[vdW-DF2] cubic LaIrGe (lanthanum iridium germanide) in P2₁3, (001) surface plane, 6.5 Å film (remark: doubtful: it includes the strain energy of another functional's geometry): surface energy = 1.08 J/m²
[DD-r2SCANH] La2Si2O7 in P1, P substituting for O (site 1 of 14), 1 in 28: calculated gap between filled and empty levels = 3.377 eV, net spin moment of the cell = 1 μB, largest spin moment on one atom = 0.367 μB
[r2SCAN+D3(BJ)] monoclinic AgBO₂ in C2/c: hole mass (harmonic mean over directions) = 1.922 m_e
[r2SCAN+rVV10] HfZrAu2 in P4mm, neutral Hf-on-Zr antisite, 32-atom cell: density of states within about 0.4 eV of the Fermi level = 0.478 states/eV per atom
[DFT (PBEsol)] orthorhombic La₂Rh₃PtP₄ (lanthanum rhodium platinum phosphide) in C222: density of states within about 0.4 eV of the Fermi level = 0.515 states/eV per atom
[MACE-MPA-0 (machine-learned potential)] monoclinic ordered PdPtNi₂Si₀.₅Ge₁.₅ in Pm: shear modulus (Hill average) = 31.88 GPa, Young's modulus (Hill average) = 89.78 GPa, highest zone-centre vibration of the computed cell = 392.8 cm⁻¹, energy of mixing from PdPtNi2Ge2 and PdPtNi2Si2 in the P21/m structure = -1.481 meV/atom, Poisson's ratio (Hill average) = 0.408, longitudinal speed of sound in a polycrystal = 4.321 km/s
[HISS] monoclinic TiSnS₃Se in Pm, nanosheet, 1 layer (remark: doubtful: the step to a band edge, which was taken from another method's bands, may not hold here): electron affinity = 5.31 eV
[DFT (r2SCAN)] RhCu3Ga3 in P63/m, (0001) surface, 10.3 Å film: mean distance to the nearest neighbour = 2.540 Å, distance between the film's outermost nuclei = 8.703 Å, shortest distance between two atoms = 2.502 Å
[HSE03] monoclinic InNbO₄: calculated band gap = 4.61 eV
[PET-OMAD-S (machine-learned potential)] tetragonal Ga₅Al₂As₇ (gallium aluminum arsenide) in I4̄m2, neutral vacant aluminum site, 28-atom cell, from the pure elements: formation energy = 3.48 eV
[AM05] trigonal Fe₂Co₃Pd₃ intermetallic in P3m1: density of states within about 0.4 eV of the Fermi level = 1.065 states/eV per atom, spin polarisation near the Fermi level = -57.43 %, largest spin moment on one atom = 2.768 μB
[HISS] hexagonal MoAl₅ intermetallic in P6₃22: density of states within about 0.4 eV of the Fermi level = 0.145 states/eV per atom
[DFT (PBEsol)] hexagonal MnFe₂Ni intermetallic in P6̄m2, (112̄0) surface plane, 4.9 Å film: mean distance to the nearest neighbour = 2.372 Å, distance between the film's outermost nuclei = 4.394 Å, shortest distance between two atoms = 2.354 Å
[DFT (PBEsol)] trigonal NbS (niobium sulfide) in P3̄m1, gold replacing niobium, 1 in 18: lattice constant a = 3.271 Å, lattice constant c = 6.615 Å, mean distance from the doped site to its 6 nearest neighbours = 2.591 Å, change in volume per atom = 1.430 %
[hybrid DFT (HSE06)] Fe₂P₂O₇, (010)-oriented film, about 12 Å thick (remark: doubtful): electron affinity = 2.69 eV
[DFT (r2SCAN)] rhombohedral Pb₄CdSTe₄(112̄0) in R3̄m, 4.4 Å film: surface energy = 0.17 J/m²
[DFT (r2SCAN)] tetragonal ordered MnAl₀.₇₅Ga₀.₂₅Ge in I4mm: density = 6.138 g/cm³, mean distance to the nearest neighbour = 2.517 Å, lattice constant a = 5.480 Å, lattice constant c = 11.91 Å, mean distance from Ga to its 9 nearest neighbours = 2.666 Å, mean distance from Al to its 9 nearest neighbours = 2.664 Å
[PBEsol+D3] rhombohedral BaLaNO in R3m: hole mass (harmonic mean over directions) = 1.106 m_e
[vdW-DF2] rhombohedral MgZn₂WO₆ (magnesium zinc tungsten oxide) in R3, aluminum replacing zinc (3-fold site), 1 in 8 (remark: doubtful: it includes the strain energy of another functional's geometry): substitution energy = -2.95 eV
[MACE-MPA-0 (machine-learned potential)] hexagonal CuAuO₂ (copper gold oxide) in P6₃/mmc: bulk modulus = 128 GPa
[N12] cubic SrAg₅ intermetallic in F4̄3m, neutral oxygen interstitial, 24-atom cell, Ag-rich (remark: doubtful: it includes the strain energy of another functional's geometry): formation energy = -1.45 eV
[r2SCAN+D3(BJ)] trigonal CdHg₂Te₃ (cadmium mercury telluride) in P3m1, neutral lithium interstitial, 36-atom cell, from the pure elements (remark: doubtful: it includes the strain energy of another functional's geometry): formation energy = -0.82 eV
[DFT (r2SCAN)] monoclinic ordered Hf₀.₃₇₅Zr₀.₃₇₅Ti₀.₂₅N in Cm, neutral vacant nitrogen site (next to 2 Ti and 4 Zr), 48-atom cell: mean outward shift of the defect site's first shell of neighbours = 0.067 Å, largest shift of a host atom = 0.127 Å
[hybrid DFT (HSE06)] KBa2BiO5 in Immm: volume = 18.7 Å³ per atom
[DFT (PBEsol)] body-centered cubic W, substitutional lead, 1 in 54 (remark: doubtful): density of states within about 0.4 eV of the Fermi level = 0.534 states/eV per atom
[vdW-DF3-opt1] monoclinic Cu₆Zn₅Ge (copper zinc germanide) in P2/m, (001) surface plane, 19.1 Å film: density of states within about 0.2 eV of the Fermi level = 0.290 states/eV per atom
[hybrid DFT (HSE06)] trigonal Ni₂CuIn₂ intermetallic in P3m1, (112̄0) surface plane, 4.2 Å film: calculated band gap = 0.00 eV
[hybrid DFT (HSE06)] orthorhombic NiCu intermetallic in Pnma, (100) surface plane, 3.5 Å film (remark: doubtful: it includes the strain energy of another functional's geometry): surface energy = 1.41 J/m²
[MACE-MPA-0 (machine-learned potential)] rhombohedral PtPd₂Ni₄ intermetallic in R3m, (112̄0) surface plane, 4.0 Å film: surface energy = 1.83 J/m²
[hybrid DFT (HSE06)] orthorhombic CsCdZn₃As₃ (cesium cadmium zinc arsenide) in Pmm2, gallium replacing zinc (site 2 of 3), 1 in 12: calculated gap between filled and empty levels = 0.000 eV
[vdW-DF2] Mg2Cd2S3Te in P3m1, (11-20) surface, 8.4 Å film: electron affinity = 4.21 eV
[HISS] orthorhombic CaCu₂In intermetallic in Pmma, (001) surface plane, 21.5 Å film (remark: doubtful: it includes the strain energy of another functional's geometry): surface energy = 0.69 J/m²